According to WC, a (11-20)-oriented SnSi4C3Ge2 surface (R3m) (3.5 Å film) has a computed bandgap of 0.57 eV.
According to LDA, ordered Ba0.5Sr0.5ZrO3 (Cmmm) has a computed bandgap of 3.05 eV.